1. triclinic C22H16N2O in P1: r2SCAN+rVV10 Pugh ratio (K/G) 2.28, speed of longitudinal sound waves 3.73 km s⁻¹, transverse elastic wave velocity v_t 1.96 km s⁻¹, Debye velocity 2.19 km s⁻¹, Debye temp. 310 K, minimum lattice thermal conductivity 0.96 W/m·K